With r²SCAN+rVV10, we obtain for amorphous (Ta$_{2}$O$_{5}$)$_{0.183}$(TeO$_{2}$)$_{0.817}$ (remark: a learned potential made the glass) a Cahill-Pohl minimum thermal conductivity at 300 K of 0.62 W/(m K), a Cahill-Pohl minimum thermal conductivity at high temperature of 0.64 W/(m K), a longitudinal speed of sound of 3.31 km/s and a transverse speed of sound of 1.91 km/s.
Calculations on amorphous Si$_{9}$C$_{54}$H$_{37}$ (at.%, density 2.378 g/cm³) with r²SCAN+rVV10 (remark: a learned potential made the glass; the glass is under strong stress) yield a Cahill-Pohl minimum thermal conductivity at 300 K of 2.0 W/(m K), a Cahill-Pohl minimum thermal conductivity at high temperature of 3.6 W/(m K), a longitudinal speed of sound of 10.9 km/s and a transverse speed of sound of 6.03 km/s.
With r²SCAN+rVV10, we obtain for amorphous Hf$_{0.67}$Si$_{0.28}$Al$_{0.05}$O$_{0.79}$N$_{0.79}$ (remark: a learned potential made the glass) a Cahill-Pohl minimum thermal conductivity at 300 K of 0.98 W/(m K), a Cahill-Pohl minimum thermal conductivity at high temperature of 1.1 W/(m K), a longitudinal speed of sound of 5.19 km/s and a transverse speed of sound of 2.81 km/s.
Calculations on amorphous Ge44Si23Te20Se13 with r²SCAN+rVV10 (remark: a learned potential made the glass; its conductivities tend to be high) yield a Cahill-Pohl minimum thermal conductivity at 300 K of 0.47 W/(m K), a Cahill-Pohl minimum thermal conductivity at high temperature of 0.49 W/(m K), a longitudinal speed of sound of 3.65 km/s and a transverse speed of sound of 2.10 km/s.